Computed values

## zinc blende indium arsenide, F interstitial, charge state -1, free-carrier scattering neglected, defect concentration 1 × 10²⁰ cm⁻³, T = 300 K, RTA
r2SCAN + T-matrix and Boltzmann transport results
remark: this method missed its lab check on dopants that give free carriers; the defect's scattering is probably a little low; the host's gap nearly or wholly closes in this functional
phonon frequency (below which 50% of the heat is carried): 0.97 THz
phonon mean free path (below which 50% of the heat is carried): 400 nm

## cubic boron arsenide, C interstitial, 1 × 10²⁰ cm⁻³ defects in the +1 charge state, 1 unpaired electron each, at 300 K in the relaxation time approximation, excluding scattering by free carriers
PBEsol (partly with r2SCAN force constants) + T-matrix and Boltzmann transport results
remark: the same calculation in r2SCAN missed its lab check on dopants that give free carriers; leaves out scattering by the defect's spin or reorientation; from a small supercell, whose images affect the defect strongly
phonon frequency (below which 50% of the heat is carried): 4.1 THz
phonon mean free path (below which 50% of the heat is carried): 160 nm

## cassiterite (tin dioxide), substitutional Ca impurity at the Sn site, charge state -2, free-carrier scattering neglected, defect concentration 1 × 10²⁰ cm⁻³, T = 300 K, RTA
HSE06 (partly with r2SCAN force constants) + T-matrix and Boltzmann transport results
remark: the same calculation in r2SCAN missed its lab check on dopants that give free carriers; the defect's scattering is probably a little low
phonon frequency (below which 50% of the heat is carried): 2.7 THz
phonon mean free path (below which 50% of the heat is carried): 87 nm

## 4H-silicon carbide, substitutional Be impurity at the Si site, 4H, hexagonal silicon site, -2 charge state, defect density 1e20 cm⁻³, electron-phonon scattering neglected, relaxation time approximation at 300 K
HSE06 (partly with r2SCAN force constants) + T-matrix and Boltzmann transport results
remark: the same calculation in r2SCAN missed its lab check on dopants that give free carriers; the defect's scattering is probably a little low; the change in the bonds probably reaches beyond the atoms calculated
phonon frequency (below which 50% of the heat is carried): 4.3 THz
phonon mean free path (below which 50% of the heat is carried): 1000 nm

## zinc blende GeSi, Na interstitial, modeled as ordered, q = +1 defects at 1E20/cm³, 300 K, single-mode relaxation-time approximation, no phonon scattering by electrons or holes
HSE06 (partly with r2SCAN force constants) + T-matrix and Boltzmann transport results
remark: the same calculation in r2SCAN missed its lab check on dopants that give free carriers; the real, disordered material conducts heat much less well
phonon frequency (below which 50% of the heat is carried): 1.8 THz
phonon mean free path (below which 50% of the heat is carried): 1100 nm

## ZnInGaO<sub>4</sub> (indium gallium zinc oxide) (R3m), substitutional P impurity at the O site, ordered configuration, Ga3Zn1-coordinated O site, defect charge -1, 1×10²⁰ defects per cm³, scattering by free carriers not included, in the relaxation time approximation at 300 K
PBEsol (partly with r2SCAN force constants) + T-matrix and Boltzmann transport results
remark: the same calculation in r2SCAN missed its lab check on dopants that give free carriers; the defect's scattering is probably a little low; the real, disordered material conducts heat much less well
phonon frequency (below which 50% of the heat is carried): 1.3 THz
phonon mean free path (below which 50% of the heat is carried): 290 nm

## zinc-blende InP (F-43m), Sb on In's site, neutral, 1e20 defects/cm³, 300 K, relaxation-time approximation
HSE06 (partly with r2SCAN force constants) + T-matrix and Boltzmann transport results
remark: the same calculation in r2SCAN missed its lab check; from a small supercell, whose images affect the defect strongly; the force constants are rough
phonon frequency (below which 50% of the heat is carried): 2.2 THz
phonon mean free path (below which 50% of the heat is carried): 170 nm

## alpha-gallium nitride, substitutional Pt impurity at the Ga site, neutral defect with 3 unpaired electrons, concentration 1 × 10²⁰ cm⁻³, T = 300 K, RTA
r2SCAN + T-matrix and Boltzmann transport results
remark: this method missed its lab check; leaves out scattering by the defect's spin or reorientation
phonon frequency (below which 50% of the heat is carried): 3.7 THz
phonon mean free path (below which 50% of the heat is carried): 140 nm